{"formula": "single-silanol-terminated (101) surface of α-cristobalite SiO2 with a hydroxyl density of 4.9 nm⁻²", "case": "etch step (*CH2)SiF3 + HCl(g) → *CH3 + SiClF3(g) (HCl breaking the last Si-C back bond), lateral cell size: 1.63 nm²", "xc": "HSE06-D3(BJ)//r2SCAN+rVV10 with a ωB97M-V cluster correction", "remark": "r2SCAN+rVV10 missed its lab check on barriers", "activation barrier (from the adsorbed state) [eV]": 2.31, "transition-state energy (relative to the separated reactants) [eV]": 1.86, "reverse barrier (from the adsorbed products) [eV]": 2.54}
{"formula": "clean β-Si3N4(0001) slab", "case": "C atom (in C2H8NSi; bonded to 3 H and N; one of 2 alike) of reacted SiH3(NMe2) (split into C2H8NSi (on N and Si) and H (on Si)), at a coverage of 0.67/nm²", "xc": "PBEsol ΔSCF on r2SCAN+rVV10 geometries", "remark": "its lab check passed, but had no case like this; the surface is metastable, as it has a lower form; other products may be lower", "core-level C 1s binding energy (from the vacuum level of the adsorbate-free surface, calibrated to one measured line) [eV]": 291.75}
{"formula": "Ta4N3 (tantalum nitride)", "sg": "I4/mmm", "case": "Li hopping between interstitial positions, NaCl-derived structure with ordered structural vacancies", "xc": "r2SCAN", "remark": "not checked against measurements; the ideal crystal is unstable in this method", "migration barrier (within the (001) plane) [eV]": 1.48, "migration barrier (in all three dimensions) [eV]": 2.28, "solution energy at the highest saddle (against bulk Li) [eV]": 5.44}
{"formula": "hydroxylated α-Al2O3(0001) (15.3 bridging OH nm⁻²)", "case": "reaction O-InMe2* + H2O → O-InMe(OH)* + CH4 (co-reactant's ligand exchange; following O-H* + InMe3 → O-InMe2* + CH4; the grafted In is bonded to one O and one OH of the surface), computational cell spanning 1.37 nm^2", "xc": "r2SCAN+rVV10", "zero-point correction to the activation barrier (from the adsorbed state) [eV]": -0.15, "zero-point correction to the transition-state energy (relative to the separated reactants) [eV]": -0.05, "zero-point correction to the adsorption energy before reaction [eV]": 0.10, "zero-point correction to the reaction energy (from the separated reactants to the separated products) [eV]": 0.03}